Ti2CuGa (P4/mmm) / PBEsol / net moment 0.00 μB per atom
Ge4Hf5Ta (P4/m) / r²SCAN / net moment 0.00 μB per atom
Ir4La8Sr (I4/m) / r²SCAN / net moment 0.00 μB per atom
CdGeLi2 (Fm-3m) / r2SCAN+rVV10 / net moment 0.00 μB per atom
AlAsMg2N4 (P1) / r²SCAN / net moment 0.00 μB per atom
O6Ta2V (P42/mnm) / r²SCAN / net moment 0.00 μB per atom
MgZr3C2 (P63/mmc) / r²SCAN / net moment 0.00 μB per atom
tetragonal Heusler FeRh2Sn / r²SCAN / net moment 1.03 μB per atom [observed: saturation moment per atom = 0.925 μB (tetragonally distorted Heusler, 4.2 K)]
Sr2HoTaO6 (Fm-3m) / r²SCAN (remark: 4f moments left out) / net moment 0.00 μB per atom
nitratine (NNaO3) / r²SCAN / net moment 0.00 μB per atom
AsB16Pt15 (Cm) / r²SCAN / net moment 0.00 μB per atom
MnO5Te2 (P42/nbc) / r2SCAN+U / net moment 0.00 μB per atom
GeNiO3 (C2/c) / r2SCAN+U+rVV10 / net moment 0.00 μB per atom
Ag16Al7Ga8Te32Y (I-4) / r2SCAN+rVV10 / net moment 0.00 μB per atom
AuNiSb4 (P21/c) / r²SCAN / net moment 0.00 μB per atom
As4Be8P12Si7Sn (P1) / HSE06 / net moment 0.00 μB per atom